## gallium selenide GaSe, two-dimensional structure
DFT (PBE) results
conduction band minimum below the vacuum level: 4.0 eV

## molybdenum selenide MoSe₂, two-dimensional structure
revPBE results
conduction band minimum below the vacuum level: 3.9 eV

## GeS, two-dimensional structure
DFT-LDA results
conduction band minimum below the vacuum level: 3.9 eV

## GeSe2, sheet, +1.6% biaxial strain in its plane
HSE06 hybrid DFT results
conduction band minimum below the vacuum level: 5.6 eV

## Ge₂TeSe, two-dimensional structure
HSE06@PBE results
conduction band minimum below the vacuum level: 3.3 eV

## tungsten molybdenum selenide WMoSe₄, two-dimensional structure, +1% in-plane biaxial strain
DFT-LDA results
conduction band minimum below the vacuum level: 3.9 eV

## Pb₃GeSe₄, two-dimensional structure
HSE06@PBE results
remark: doubtful
conduction band minimum below the vacuum level: 2.8 eV

## WMoS4, sheet
DFT (PBE) results
conduction band minimum below the vacuum level: 4.1 eV

## MoSSe, two-dimensional structure, uniaxial ΔL/L0 = +1.6% along the in-plane direction orthogonal to a shortest lattice vector
HSE06@PBE results
remark: doubtful
conduction band minimum below the vacuum level: 4.0 eV

## magnesium lead oxide MgPbO₂, two-dimensional structure, +1.5% in-plane biaxial strain
rSCAN results
remark: doubtful
conduction band minimum below the vacuum level: 1.7 eV

## GeSe, two-dimensional structure, +3.2% in-plane biaxial strain
HSE06@PBE results
conduction band minimum below the vacuum level: 3.4 eV

## Sb₄Ga₂Se₆Te₃, two-dimensional structure, +1% in-plane biaxial strain
PBE+D3 results
remark: doubtful
conduction band minimum below the vacuum level: 4.4 eV

## W₂Se₃Te, two-dimensional structure, uniaxial ΔL/L0 = -3% along the in-plane direction orthogonal to a shortest lattice vector
HSE06@PBE results
remark: doubtful
conduction band minimum below the vacuum level: 3.3 eV

## SnSe, sheet, -1% biaxial strain in its plane
HSE06@PBE results
conduction band minimum below the vacuum level: 3.1 eV

## GeBi₂Te₄, two-dimensional structure, uniaxial ΔL/L0 = +1% along the in-plane direction orthogonal to a shortest lattice vector
SCAN results
remark: doubtful
conduction band minimum below the vacuum level: 4.5 eV

## hafnium zirconium sulfide HfZrS₄, two-dimensional structure
HSE06@PBE results
conduction band minimum below the vacuum level: 4.8 eV

## Sn3SSe5, sheet
revPBE results
remark: doubtful
conduction band minimum below the vacuum level: 4.8 eV

## indium iodide InI, two-dimensional structure
HSEsol results
conduction band minimum below the vacuum level: 2.6 eV

## BiSbSe₃, two-dimensional structure
r2SCAN meta-GGA results
remark: doubtful
conduction band minimum below the vacuum level: 4.9 eV

## MoSeTe, sheet
LAK results
conduction band minimum below the vacuum level: 3.9 eV

## indium telluride InTe, two-dimensional structure
DFT (PBE) results
conduction band minimum below the vacuum level: 4.1 eV

## gold bromide AuBr, two-dimensional structure, uniaxial ΔL/L0 = +6% along the in-plane direction orthogonal to a shortest lattice vector
WC results
conduction band minimum below the vacuum level: 3.2 eV

## ScSbSeSTe, two-dimensional structure
DFT (PBE) results
remark: doubtful
conduction band minimum below the vacuum level: 4.7 eV

## molybdenum sulfide MoS₂, two-dimensional structure, ε = +3% along the shortest lattice translation, zero transverse strain
DFT (PBEsol) results
conduction band minimum below the vacuum level: 4.3 eV